Simulation summary

| Compound | Symmetry | Case | Method | Remark | Result |
|---|---|---|---|---|---|
| germanium (Ge) | Fd$\bar{3}$m | nickel interstitial at the 30° Shockley partial, Burgers vector 1/6⟨112⟩, line along ⟨110⟩, glide plane (111), core structure: glide set, with its core atoms paired along the line, one defect per 16.1 Å of line | HSE06 on r²SCAN geometries | the same calculation in r2SCAN missed its lab check in Si; an electronic state is unsure | binding energy to the dislocation in charge state 0 (positive = attractive) 0.53 eV |
| silicon carbide (SiC) | P6$_3$mc | Cr_Si at a 30° Si-core Shockley partial on the (0001) basal plane, 4H polytype, Burgers vector 1/3⟨1-100⟩, line along ⟨11-20⟩, glide plane (0001), core structure: glide set, with its core atoms paired along the line, one defect per 12.3 Å of line | dielectric-dependent r²SCAN hybrid on r²SCAN geometries | the same calculation in r2SCAN missed its lab check in Si | binding energy to the dislocation in charge state 0 (positive = attractive) 0.45 eV |
| gallium arsenide (GaAs) | F$\bar{4}$3m | substitutional Au on the Ga site at a perfect screw dislocation, Burgers vector 1/2⟨110⟩, line along ⟨110⟩, core structure: glide set, reconstructed with a double period, one defect per 16.0 Å of line | dielectric-dependent r²SCAN hybrid on r²SCAN geometries | the same calculation in r2SCAN missed its lab check in Si | binding energy to the dislocation (positive = attractive) for a mid-gap Fermi level, charge state 0 at the core and -1 in the bulk 1.09 eV |
| aluminum arsenide (AlAs) | F$\bar{4}$3m | carbon on the arsenic sublattice at the Al-core 90° Shockley partial dislocation, Burgers vector 1/6⟨112⟩, line along ⟨110⟩, glide plane (111), core structure: glide set, with the double-period reconstruction, one defect per 16.1 Å of line | r2SCAN meta-GGA | this method missed its lab check in Si; includes the potential of a charged line, which depends on the cell | binding energy to the dislocation (positive = attractive) for a mid-gap Fermi level, charge state +1 at the core and -1 in the bulk 0.60 eV; binding energy to the dislocation in charge state -1 (positive = attractive) 0.06 eV |
| rhodium metal (Rh) | Fm$\bar{3}$m | substitutional S on the Rh site at the 1/2⟨110⟩ edge dislocation, Burgers vector 1/2⟨110⟩, line along ⟨112⟩, glide plane (111), one defect per 9.3 Å of line | DFT (PBEsol) | the same calculation in r2SCAN missed its lab check in other metals | defect–dislocation interaction energy, with attraction counted as positive 1.00 eV |
| niobium (Nb) | Im$\bar{3}$m | substitutional Ru on the Nb site at the 1/2⟨111⟩ screw dislocation, Burgers vector 1/2⟨111⟩, line along ⟨111⟩, one defect per 8.5 Å of line | DFT (PBEsol) | the same calculation in r2SCAN missed its lab check in other metals; only the best place tried, as it's hardly bound or is repelled | defect–dislocation interaction energy, with attraction counted as positive -0.06 eV |
| silicon (Si) | Fd$\bar{3}$m | platinum interstitial at the 30° Shockley partial, Burgers vector 1/6⟨112⟩, line along ⟨110⟩, glide plane (111), core structure: glide set, with its core atoms paired along the line, one defect per 15.4 Å of line | dielectric-dependent r²SCAN hybrid on r²SCAN geometries | the same calculation in r2SCAN missed its lab check | binding energy to the dislocation in charge state 0 (positive = attractive) 1.25 eV |
| aluminum nitride (AlN) | P6$_3$mc | O_i at the ⟨c⟩ screw threading dislocation core, Burgers vector [0001], line along [0001], lowest core structure found, one defect per 10.0 Å of line | r2SCAN meta-GGA | this method missed its lab check in Si | defect–dislocation interaction energy, attraction counted as positive, Fermi energy 1.18 eV above the valence band edge 6.62 eV; defect–dislocation interaction energy, attraction counted as positive, Fermi energy 3.33 eV above the valence band edge 5.86 eV |